DFT results

Within RPBE at r²SCAN's lattice, Mg in an interstitial position in Si (elemental silicon) (charge +2, Td symmetry) is found to have a mean Mg–Si distance over 4 neighbors of the defect Mg atom in a 64-site cell with one k-point of 2.507 Å.